Computed values

Q: What does rev-vdW-DF2 give for the band of the bend of CH bonded to two C and Ru (mixed with the skeletal bend at CH bonded to two C and Ru; the 5th highest in wavenumber of 8 such; one mode per cell) at the reacting site after the step Ru(chd)(CO)3 → Ru(chd)(CO)2* + CO (chd = 1,3-cyclohexadiene) on hydroxylated (101) face of α-cristobalite SiO2 with 4.9 OH nm⁻² present as single silanols (1.6 nm² per periodic cell) (remark: such values missed their lab check in r2SCAN+rVV10; the product may have lower forms)?
A: The vibrational frequency in the harmonic approximation is 999 cm⁻¹.